Calculated properties

We ran r2SCAN on a neutral Si vacancy in Ru5Si3 (Pbam) (site 4h at 0.13 0.86 0.5, Si-rich) (remark: ends as Ru on Si's site beside a vacancy of Ru) and found that its unrelaxed formation energy is 4.18 eV and its change of net moment is 0.0 μB.

When C on Al's site next to Ga on Al's site in α-Al2O3 (R-3c) is calculated with HSE06, the net spin moment (charge +3) is 2 μB, the net spin moment (charge +2) is 1 μB and the net spin moment (charge +1) is 0 μB.